Computed values

* ordered YSc0.5Al0.5N2 (space group I-4), Ge at the Al position, 1/4 substitution: SCAN (remark: doubtful: the moment doesn't fit the electron count, so bands are partly filled on this k-mesh) total spin magnetic moment of the cell 0.688 μ_B, largest on-site spin moment 0.067 μ_B
* zircon-type ZrSiO4, Cd at the Si position, 1/6 substitution: PBEsol+SOC total spin magnetic moment of the cell 1.999 μ_B, largest on-site spin moment 0.409 μ_B, maximum absolute site-resolved orbital moment m_orb 0.007 μ_B
* Rb2PdH6 (space group Fm-3m), neutral native Rb interstitial, 36-atom simulation cell: r2SCAN+D3(BJ) (remark: doubtful) total spin magnetic moment of the cell 0.000 μ_B, largest on-site spin moment 0.000 μ_B
* ordered In0.75Ga0.25As (space group Pm), neutral native As interstitial, 32-atom simulation cell: r²SCAN total spin magnetic moment of the cell 1 μ_B, largest on-site spin moment 0.274 μ_B
* ordered Cs1.5Rb0.5KSb (space group P3m1), Ba at the K position (site 1 of 2), 1/8 substitution: HSE06 (remark: doubtful) total spin magnetic moment of the cell 1 μ_B
* InAlN2 (space group Pm), Si substituting for N (site 3 of 8), 1 in 16: GGA-PBEsol (remark: doubtful) total spin magnetic moment of the cell 0.498 μ_B, largest on-site spin moment 0.091 μ_B
* AlBiO4 (space group Cmmm), neutral Al-on-Bi antisite, 24-atom cell: r²SCAN total spin magnetic moment of the cell 1.969 μ_B, largest on-site spin moment 0.725 μ_B
* rhombohedral bismuth ferrite, Ag at the Fe position, 1/8 substitution: GGA-PBEsol total spin magnetic moment of the cell 3 μ_B, largest on-site spin moment 3.541 μ_B
* In5AlP5Sb (space group P3m1), neutral Al vacancy defect, 48-atom simulation cell: GGA-PBEsol (remark: doubtful: the moment doesn't fit the electron count, so bands are partly filled on this k-mesh) total spin magnetic moment of the cell 1.254 μ_B, largest on-site spin moment 0.278 μ_B
* brownmillerite-type dicalcium aluminate, Be at the Al position (4-fold site), 1/8 substitution: HSE06 (remark: doubtful) total spin magnetic moment of the cell 0.500 μ_B, largest on-site spin moment 0.115 μ_B
* MgMnCr4Se8 (space group I-4m2), Cd at the Cr position, 1/8 substitution: GGA-PBEsol total spin magnetic moment of the cell 30 μ_B, largest on-site spin moment 4.043 μ_B
* ordered Zr0.5Ti0.5S2 (space group C2/m), Br at the S position (next to 2 Ti and 1 Zr), 1/24 substitution: r2SCAN+D3(BJ) (remark: doubtful) total spin magnetic moment of the cell 0.473 μ_B, largest on-site spin moment 0.145 μ_B
* In3GaSe4 (space group R3m), Sn substituting for In (site 2 of 3), 1 in 12: r2SCAN+rVV10 (remark: doubtful: the moment doesn't fit the electron count, so bands are partly filled on this k-mesh) total spin magnetic moment of the cell 0.703 μ_B, largest on-site spin moment 0.098 μ_B
* In2GaP3 (space group Pmm2), Ge at the P position (site 4 of 4), 1/12 substitution: vdW-DF-C09 (remark: doubtful) total spin magnetic moment of the cell 0.000 μ_B, largest on-site spin moment 0.000 μ_B
* In6P4AsSb (space group P3m1), Si at the As position, 1/4 substitution: HSE06 (remark: doubtful) total spin magnetic moment of the cell 0.000 μ_B, largest on-site spin moment 0.000 μ_B
* ScInS2 (space group R-3m), Pb at the In position, 1/7 substitution: HSE06 (remark: doubtful) total spin magnetic moment of the cell 0.250 μ_B, largest on-site spin moment 0.052 μ_B
* Zn2AlNO2 (space group Cmc21), Pb at the Al position, 1/6 substitution: LDA (remark: doubtful) total spin magnetic moment of the cell 0.203 μ_B, largest on-site spin moment 0.042 μ_B
* Cs2K2HgAs2 (space group R-3m), neutral As vacancy, 28-atom cell: r²SCAN (remark: doubtful: the moment doesn't fit the electron count, so bands are partly filled on this k-mesh) total spin magnetic moment of the cell 0.503 μ_B, largest on-site spin moment 0.013 μ_B
* selenium monosulfide (space group P212121), Cl at the Se position (site 2 of 2), 1/16 substitution: rVV10 total spin magnetic moment of the cell 1 μ_B, largest on-site spin moment 0.279 μ_B
* Rb3OI (space group P63/mmc), neutral I vacancy, 30-atom cell: r²SCAN total spin magnetic moment of the cell 1 μ_B, largest on-site spin moment 0.007 μ_B
* ordered Ga0.4Al0.6P0.4Sb0.6 (space group R3m), neutral Ga vacancy defect (site 1 of 2), 40-atom simulation cell: HSE06 (remark: doubtful) total spin magnetic moment of the cell 0.500 μ_B, largest on-site spin moment 0.029 μ_B
* Zr2Ir2CoNiAl2 (space group P-4m2), neutral Co vacancy defect, 32-atom simulation cell: GGA-PBEsol (remark: doubtful) total spin magnetic moment of the cell 1.943 μ_B
* Al2TeSe4 (space group I4/m), Cl substituting for Se, 1 in 16: MS2 total spin magnetic moment of the cell 1 μ_B, largest on-site spin moment 0.370 μ_B
* Ba2LaRuO6 (space group R-3), Pt at the Ru position, 1/4 substitution: LDA (remark: not the ground state) total spin magnetic moment of the cell 7.999 μ_B, largest on-site spin moment 1.693 μ_B